{"formula": "Ca2Pd3AuGa4", "sg": "P-4m2", "xc": "r2SCAN", "mean Bader effective charge QB of Ca [e]": 1.45, "mean Bader effective charge QB of Pd [e]": -0.97, "mean Bader effective charge QB of Au [e]": -0.96, "mean Bader effective charge QB of Ga [e]": 0.24}